formula	system	functional	nearest-neighbor distance from the molecule's Cl to surface W [Å]	nearest-neighbor distance from the molecule's Mo to surface W [Å]	Δz of the precursor's Mo from the undisturbed layer's top heavy atom, positive above it [Å]	q_Bader of the adsorbed molecule [e]
bare W(110) surface	MoCl5 adsorbed on a full inhibitor layer of aniline (bound by aniline → C6H6N* + ½ H2; 2.7 per nm²), less one molecule per cell,, surface cell area 1.48 nm²	r²SCAN+rVV10	2.46	2.74	0.0	-1.80